1. Ga3PNSb (space group Cm): SevenNet-0 (machine-learned potential) (remark: doubtful: the cell and its end members may not have kept one structure) formation energy referenced to the Cm phases of Ga3P2Sb and Ga3N2Sb 111.3 meV/atom
2. Ga6P3NSb2 (space group Cm): r2SCAN (remark: doubtful: the cell and its end members may not have kept one structure) formation energy referenced to the Cm phases of Ga3P2Sb and Ga3N2Sb 59.96 meV/atom